Calculated properties

compound  symmetry  system  method  remark  result
electron-induced cleavage of a free MoO(NH2)2 molecule into neutral MoO(NH2), the NH2⁺ fragment ion and 2 outgoing electrons  -  -  B2GP-PLYP-D3(BJ)//ωB97X-D3(BJ)  not checked against measurements; a ground state's spin is unsure  thermochemical reaction threshold ΔE(0 K) 14.81 eV
V_N–Al_B pair in isolated 1L h-BN  -  -  rev-vdW-DF2  such values missed their lab check  transition level ε(+/0) measured from the VBM 1.02 eV; defect level ε(+1/0) with respect to the vacuum level -4.95 eV; transition level ε(0/−) measured from the VBM 3.45 eV; defect level ε(0/-1) with respect to the vacuum level -2.53 eV
Al2Y  Fd-3m  jump of one host Y atom into a neighboring Y vacancy, 3.4 Å jump with fractional vector -0.25, 0.25, 0.25  RPBE  not checked against measurements  migration energy Em 0.58 eV
gaseous Fe(CO)4(NCMe)  -  name: (acetonitrile)tetracarbonyliron  ωB97X-D3(BJ)  -  zero-point energy correction 2.229 eV
SnO2 (P42/mnm) with Br on 2.08% of the O sites (1.1×10²¹ cm⁻³)  -  periodic array of neutral dopants, at the undoped r2SCAN lattice, site symmetry m, no spin-orbit coupling  HSE06 on r²SCAN geometries  this method missed its lab check; another form is close in energy, and other methods may prefer it  calculated change in Eg on adding as many electrons to the undoped host in jellium -0.113 eV; absorption-edge blueshift for the pristine host with as many added electrons and a uniform compensating background 1.437 eV; optical effective mass m*_opt of the dopant-free host with as many extra electrons and a uniform neutralizing background 0.377 mₑ; Drude plasma frequency of the pristine host with the same electron concentration and a uniform compensating background 2.05 eV
gaseous Mo(PH3)  -  name: (phosphine)molybdenum  ωB97M-V//ωB97X-D3(BJ)  a species has a lower, rearranged form  change in cation energy upon geometry optimization from the neutral structure -0.07 eV
gas-phase reaction ZnCl2 + NH3 → ZnCl(NH2) + HCl  -  -  ωB97M-V//PBE0-D3(BJ)  not checked against measurements  molar enthalpy of reaction, Δ_rH_m, at 298 K 102.5 kJ/mol; Gibbs free energy of reaction at 298 K and 1 bar 98 kJ/mol; Gibbs free energy of reaction at 500 K and 1 bar 94 kJ/mol; Gibbs free energy of reaction at 700 K and 1 bar 90 kJ/mol
quartz (silicon dioxide)  #154  substitutional palladium on the silicon site (Pd_Si)  HSE06  less sure for a partly filled d or f shell; the host's gap may be too narrow  transition level ε(+/0) measured from the VBM 0.87 eV; transition level ε(+/0) measured down from the CBM 6.96 eV; transition level ε(0/−) measured from the VBM 2.72 eV; transition level ε(0/−) measured down from the CBM 5.11 eV; transition level ε(−/2−) measured from the VBM 5.25 eV; transition level ε(−/2−) measured down from the CBM 2.57 eV
gaseous Se(NH2)2  -  name: diamidoselenium  ωB97M-V//ωB97X-D3(BJ)  -  contribution of selenium 4p atomic orbitals to the molecular orbital that loses an electron on vertical ionization 93 %; contribution of hydrogen 1s atomic orbitals to the molecular orbital that loses an electron on vertical ionization 5 %; √⟨r²⟩ of the orbital emptied upon vertical ionization 1.4 Å
O⁺ fragment ion production via e⁻ + FeO2 → FeO + O⁺ + 2e⁻ in the gas phase  -  -  PBE0-D3(BJ)//ωB97X-D3(BJ)  not checked against measurements; a ground state's spin is unsure  thermochemical reaction threshold ΔE(0 K) 17.58 eV
vacancy-compensated Ga-doped Pca2₁ Hf0.5Zr0.5O2, Ga on 6.25% of cation sites and vacancies on 1.56% of O sites  -  (111) film, -1% biaxial strain, one Hf15Zr15Ga2O63 SQS  r²SCAN+rVV10  -  density 8.170 g/cc; effective polar optical phonon frequency 289 1/cm
Mg at the (10-11)[1-210] symmetric tilt grain boundary in hcp Ru  -  substituting for Ru, 1.52 solute atoms per nm²  PBEsol + Landauer transport  the same calculation in r2SCAN missed its lab check on pure metals' clean boundaries; may not be converged  impurity-induced excess boundary resistance (resistance × area) 0.204 fΩ m²; specific resistance (resistance × area) 0.487 fΩ m²; R̄ 44.1 %; Landauer conductance divided by cross-sectional area 0.9043 ×10¹⁵ S/m²